monoclinic HfO2, Ba_Hf-W_Hf associate, most stable geometry for each charge state by HSE06 (remark: its two charges lie on unlike sites or axes; not checked against measurements) → ε(2-/-) − Ev 4.03 eV, linear pressure coefficient of ε(-1/-2) − E_VBM -6 meV/GPa, pressure coefficient of EC − ε(-1/-2) 6 meV/GPa
alpha-GaN, Sn_Ga-V_Ga associate, most stable geometry for each charge state by r2SCAN (remark: not checked against measurements) → ε(-/0) − Ev 1.07 eV, linear pressure coefficient of ε(0/-1) − E_VBM -2 meV/GPa, pressure coefficient of EC − ε(0/-1) 37 meV/GPa